Simulation summary

compound  symmetry  case  functional  remark  result
Co2NbSi2  No. 139  -  DFT-HSE06  -  elastic constant C33 413.9 GPa; elastic constant C44 118.4 GPa; Poisson's ratio (Hill average) 0.262; longitudinal speed of sound in a polycrystal 7.550 km/s; transverse speed of sound in a polycrystal 4.290 km/s; elastic Debye temperature 613.7 K
Ta2V3  No. 69  -  DFT-HSE06  -  density of states within about 0.2 eV of the Fermi level 0.966 states/eV per atom
AuB4  R-3m  -  MACE-MPA-0 (machine-learned potential)  doubtful: the cell is unstable against strain in DFT  elastic constant C44 24.89 GPa; Poisson's ratio (Hill average) 0.375; longitudinal speed of sound in a polycrystal 5.653 km/s; transverse speed of sound in a polycrystal 2.525 km/s; elastic Debye temperature 410.0 K
TaRuNiCu  No. 47  under biaxial strain of -0.8% in the (001) plane  HISS  without LO-TO splitting  highest zone-center phonon 272 cm⁻¹
NiCu3  No. 221  -  DFT (LDA)  -  volume 11 Å³ per atom
ordered In0.75Al0.25P0.25Sb0.75  No. 156  using the In3AlPAs3 cell parameters  DFT-r2SCAN  -  mean distance to the nearest neighbour 2.556 Å; mean distance from the Sb site to its 4 nearest neighbours 2.633 Å
Zr3N  No. 182  -  r2SCAN+SOC  -  volume 18 Å³ per atom
Ag2HgGeS2Te2  No. 42  -  DFT-r2SCAN  -  lattice constant a 8.446 Å; lattice constant b 8.780 Å; lattice constant c 11.95 Å; density 6.060 g/cm³; mean distance to the nearest neighbour 2.468 Å
AlBN2  No. 115  -  DFT (LDA)  -  theoretical band gap 3.0 eV
Mg6Rh2Pd  P-3m1  -  DFT-HSE06  doubtful: it includes the strain energy of another functional's geometry  formation energy -0.5 eV per atom
IrNi5  No. 65  under biaxial strain of -2.25% in the (010) plane  DFT-r2SCAN  -  longest distance from Ni to its first shell of neighbours 2.557 Å; strain normal to the (010) plane 2.604 %
zinc-blende BeS  F-43m  +2% biaxial strain in the (110) plane, other dimensions held  DFT-HSE06  without LO-TO splitting  highest zone-center phonon 557 cm⁻¹